180° ferroelectric domain wall lying in the (21-30) plane of wurtzite SiC, at -4% biaxial strain transverse to the polar axis, IDB* domain wall, kink-to-kink distance 2½ cells, step carried by the kinks already present; r²SCAN+rVV10; average bond length of Si in the domain interior: 1.840 Å; mean Si bond length at the domain wall: 1.827 Å; mean bond length l_av of Si at the top of the barrier to domain-wall motion: 1.823 Å
amorphous Ga-Zn oxide (Ga:Zn = 5:1), O atom (bonded to 3 Ga; 3.16 Å from the defect) at an O vacancy holding one H (charge -1; as H on metal; the missing O was bonded to 2 Ga and 1 Zn; nearest metals Ga at 1.2 Å, Ga at 1.8 Å, Zn at 2.5 Å, Ga at 3.3 Å and Ga at 3.3 Å); LAK on r²SCAN geometries (remark: such values missed their lab check; a learned potential made the glass; metals trap two of the electrons, and in HSE06 such forms are almost never as stable as charge +1); ¹⁷O quadrupole coupling constant (C_Q): 3.19 MHz
the reaction cyclo[CH(SiH2)CHCHCHCH]* → cyclo[CH(SiH)CHCHCHCH]* + H* on Sc/Si-terminated ScSi(010) (axes c < a < b); rev-vdW-DF2 (remark: the program warned about an electronic state); Si-H bond length in the transition state (breaking bond): 2.46 Å; rigid-slab imaginary frequency at the first-order saddle point, given as a positive number: 390 cm⁻¹; q_ads(TS), net Bader charge: -1.22 e; change in forward activation energy on including zero-point energy: -0.11 eV
reaction Ir(EtCp)(cod)* → Ir(cyclo[CCH2CH2CHCHCH2CH2CH])(EtCp)* + H* on Ir(111) precovered with 0.6 (EtCp) per nm², 1.61 nm² cell, cod: 1,5-cyclooctadiene; harmonic transition-state theory on RPBE//rev-vdW-DF2 (remark: may be too fast, as any rise to the separated fragments isn't counted; the reactant is unbound in this method, so this means little); log10(k_1/s⁻¹), forward step, T = 200 °C: 4.1; log10(k_1/s⁻¹), forward step, T = 300 °C: 5.6; log10(k_1/s⁻¹), forward step, T = 400 °C: 6.7